Computed values

crystal	symmetry	case	theory	result	experiment
Ga2 In2 P1 Sb3	No. 25	-	DFT-LDA	computed energy of the lowest unoccupied state relative to the highest occupied state 0.000 eV	-
1T-PtS2	-	substitutional Si on the S site, 1-in-18 replacement	HSE06+D3(BJ)	computed energy of the lowest unoccupied state relative to the highest occupied state 0.107 eV; computed max. energy gap near E_F 0.255 eV	undoped PtS2 (P-3m1): band gap = 0.95 eV (layer-type structure)
Al1 Ga1 In4 N6	No. 146	neutral In vacancy (site 2 of 2), supercell of 24 atoms	GGA-PBEsol	computed energy of the lowest unoccupied state relative to the highest occupied state 0.000 eV	-
Al1 As3 Ga1 In1	No. 5	substitutional Bi on the As site (next to 1 Al, 1 Ga and 2 In), 1-in-18 replacement	N12	computed energy of the lowest unoccupied state relative to the highest occupied state 0.198 eV	-